Simulation summary

Crystal; Space group; System; Theory; Remark; Result
(110)-oriented Ti3Pb2O8 surface; #12; 10.6 Å thick film; DFT-r2SCAN; -; surface energy γ 0.60 J m⁻²
Zr3W3N4; C2; -; MACE-MPA-0 (machine-learned potential); -; cell volume per atom 12.9 Å³/atom
(110)-oriented K3BAs2 surface; #15; 6.3 Å thick film; HLE16; -; EA 1.68 eV
(11-20)-oriented CrInO2 surface; #166; 6.0 Å thick film; PBEsol+DMFT; -; "largest long-lived d-shell local moment in the paramagnetic state 2.912 Bohr magnetons; largest unscreened (instantaneous) d-shell local moment 3.062 Bohr magnetons"
CuSiO3; P21/m; -; r2SCAN+rVV10; not the ground state; "a-axis length 2.835 Å; unit-cell edge length b 8.548 Å; cell length c 4.609 Å"
Al2Ga6NP7; #8; neutral aluminum self-interstitial (Al_i), 48-atom cell, μi = μi(pure element); DFT (LDA); doubtful: it includes the strain energy of another functional's geometry; formation enthalpy 3.12 eV
IrGe2; #225; -; DFT-r2SCAN; -; electronic DOS in a window of about ±0.4 eV centered on the Fermi energy 0.413 states/eV per atom
SrAl2Ge2O8; P-3; -; DFT-HSE06; -; computed energy band gap 5.72 eV